According to PET-OMat-S (machine-learned potential), Ag₂Ga₄As₂SeS₃ (C2) has a formation energy per atom of -0.4 eV per atom.

According to DFT (r2SCAN), WMo₃P₆SbAs (Cm) has a formation energy per atom of -0.4 eV per atom.

According to MS2, InAl₄P₂Sb₃ (Cm) (remark: doubtful: it includes the strain energy of another functional's geometry) has a formation energy per atom of -0.3 eV per atom.

According to SG4, AgSnSiAs3 (P1) (remark: doubtful: it includes the strain energy of another functional's geometry) has a formation energy per atom of 0.0 eV per atom.

At the DFT-PBEsol level, HfVAu₄ (P4/mmm) shows a formation energy per atom of -0.3 eV per atom.

At the hybrid DFT (HSE06) level, Ag₂In₃Sn₂ (C2/m) (remark: doubtful: it includes the strain energy of another functional's geometry) shows a formation energy per atom of 0.1 eV per atom.

According to SevenNet-l3i5 (machine-learned potential), BaSrTiSnO₆ (F4̄3m) has a formation energy per atom of -2.7 eV per atom.

At the hybrid DFT (HSE06) level, Cu₃In (I4/mmm) (remark: doubtful: it includes the strain energy of another functional's geometry) shows a formation energy per atom of 0.0 eV per atom.

At the DFT (r2SCAN) level, NaLuSe₂ (R3̄m) shows a formation energy per atom of -1.9 eV per atom.

At the hybrid DFT (HSE06) level, Ga₂S₅ (I4/m) shows a formation energy per atom of -0.4 eV per atom.

At the r2SCAN+D3(BJ)-ATM level, Ga2Ti2O7 (P21/c) shows a formation energy per atom of -2.7 eV per atom.

According to SevenNet-l3i5 (machine-learned potential), TiTaC₂ (P3̄m1) has a formation energy per atom of -0.8 eV per atom.